Task: estimate the HSE result for trigonal InAl₂N₃ (#164) (-0.8% uniaxial strain along [11-20]).
Answer: calculated band gap 3.85 eV

Q: What does HISS+SOC give for monoclinic Ga₂Al (#12)?
A: The calculated band gap is 0.00 eV.

Task: estimate the B3PW91 result for orthorhombic CdSiPAs (#24).
Answer: calculated band gap 2.27 eV

Q: What does GGA-PBEsol give for orthorhombic TiPd (#51) (on the lattice of TiAg)?
A: The calculated band gap is 0.00 eV.